SmMoO4F in P21/c was studied in DFT-r2SCAN, where its r2SCAN phonon thermal conductivity in the a direction at 300 K from Boltzmann transport theory equals 2.16 W m⁻¹ K⁻¹, its phonon thermal conductivity along b at 300 K from r²SCAN Boltzmann transport calculations equals 1.76 W m⁻¹ K⁻¹, its lattice thermal conductivity κ_L in the c direction at 300 K from the phonon BTE with the r2SCAN functional equals 2.46 W m⁻¹ K⁻¹, its cutoff MFP giving half of the total lattice thermal conductivity at 300 K by the BTE with the r2SCAN meta-GGA equals 24.4 nm, its directionally averaged lattice thermal conductivity κ_l at 300 K for a monoisotopic composition (Peierls–Boltzmann equation, r2SCAN) equals 2.10 W m⁻¹ K⁻¹ and its four-phonon (4ph) share of scattering among the phonons responsible for heat transport at 300 K from the Peierls–Boltzmann equation in r2SCAN equals 20.8 %.
orthorhombic O16Sn7Zr in No. 71 was studied in DFT-HSE06, where its electronic contribution to the dielectric constant equals 3.94, its lowest optical phonon frequency at Γ equals 87 1/cm and its top of the phonon spectrum at Γ with the LO–TO correction applied equals 782 1/cm.
Within r2SCAN+rVV10, triclinic Se2TeTl (011) in No. 2 is found to have a surface energy of 0.21 J/m^2.
orthorhombic MgO5V2 in No. 63 was studied in Boltzmann equation in r2SCAN+U (remark: without scattering by spins), where its ratio of κ_ph along the most conductive direction to that along the least conductive (300 K, Boltzmann equation, r²SCAN+U) equals 1.50, its minimum over directions of the lattice thermal conductivity κ_l at 300 K from Boltzmann transport using r2SCAN with a Hubbard U correction equals 4.82 W m⁻¹ K⁻¹ and its directionally averaged κ_L at 300 K (BTE, r2SCAN+U) equals 6.32 W m⁻¹ K⁻¹.
Within G0W0 from r2SCAN, orthorhombic ordered Sn0.5Ge0.5O2 in No. 65 is found to have a G₀W₀ onset energy for fast impact ionization by hot electrons of 13.29 eV, a computed G0W0 quasiparticle gap used in the ionisation rate calculation of 3.60 eV, a G0W0 onset of fast hole-initiated impact ionisation of 8.4 eV and a hot-electron lifetime 15 eV above the conduction band edge (G0W0) of 6.86 fs.
Within DFT-r2SCAN, orthorhombic B2CaIrRu2 in No. 65 is found to have an E_f of -0.43 eV atom⁻¹.
Within DFT-r2SCAN, hexagonal La4O13Si3Sr in No. 173 is found to have a net magnetization of 0.00 μB/atom.
The (221) surface of L12 TiIr3 in Pm-3m was studied in DFT-r2SCAN, where its surface energy equals 2.97 J/m^2.